We ran DFT-PBEsol on hafnium titanium nitride (Hf2TiN3) [P-3m1, #164] and found that its cell volume per atom is 10.7 Å3/atom.
We ran DFT-PBE on Sb3AlB2P6 [P31m, #157] and found that its cell volume per atom is 20.3 Å3/atom.